HSE06 + Boltzmann transport with a constant mean free path run on YNiAl2 (Cmcm), r2SCAN structure, axes a < c < b (remark: the same calculation in r2SCAN missed its lab check; a component's sign depends on the scattering that is assumed; so anisotropic that a polycrystal's value can lie far from the mean) finished: ordinary low-field Hall coefficient RH for B ∥ a at 295 K (negative for electrons) = -0.663 ×10⁻¹⁰ m³/C, ordinary RH at 295 K (H ∥ b, low-field limit, negative if electron-like) = 4.91 ×10⁻¹⁰ m³/C, weak-field ordinary Hall constant at 295 K for a c-axis field (positive if hole-like) = 2.99 ×10⁻¹⁰ m³/C, ordinary RH at 295 K (low-field limit, directional average, negative if electron-like) = 2.41 ×10⁻¹⁰ m³/C
r²SCAN + Boltzmann transport with a constant relaxation time run on Ca3Pd (Pnma), geometry optimized at the r²SCAN level, axis convention c < a < b (remark: this method missed its lab check on Hall coefficients for a constant mean free path; the mean Hall coefficient's sign depends on the scattering that is assumed) finished: ordinary low-field Hall coefficient RH for B ∥ a at 295 K (negative for electrons) = -2.78 ×10⁻¹⁰ m³/C, ordinary RH at 295 K (H ∥ b, low-field limit, negative if electron-like) = -2.27 ×10⁻¹⁰ m³/C, weak-field ordinary Hall constant at 295 K for a c-axis field (positive if hole-like) = 4.17 ×10⁻¹⁰ m³/C, ordinary RH at 295 K (low-field limit, directional average, negative if electron-like) = -0.294 ×10⁻¹⁰ m³/C